Computed values

formula	space group	system	theory	remark	⁸⁹Y isotropic hyperfine coupling constant [MHz]	Y-89 axial HFCC b (A∥ = a_iso + 2b) [MHz]
anatase TiO₂	I4₁/amd	F(O)–Y(Ti) complex, charge +1, spin 1/2, about C2v symmetry, nucleus: Y with 5 O at 2.14 to 2.33 Å and 1 F at 2.22 Å, part of the defect, 2.33 Å from the atom with the most spin	DD-PBE0 on HSE06 geometries	a lower, rearranged state exists; the isotropic part lacks core polarization	4.79	-0.44
C-type Y₂O₃	-	Hf(Y)–Hᵢ complex, charge -1, spin 1/2, on the Y site with 6 O at a mean 2.28 Å, about C1 symmetry, nucleus: Y with 6 O at 2.25 to 2.38 Å, 3.8 Å from the atom with the most spin	DFT-HSE06	hardly checked against measurements for such a metal; the orbital term is left out, and may be large; the isotropic part lacks core polarization	-31.9	-3.36
α-quartz GeO₂	P3₁21	Y(Ge)–Y(Ge) complex, charge -1, spin 1/2, about C1 symmetry, nucleus: Y with 7 O at 2.09 to 3.01 Å, part of the defect, 4.74 Å from the atom with the most spin	DFT-HSE06	this charge is never the stable one; the isotropic part lacks core polarization	-1.61	-0.41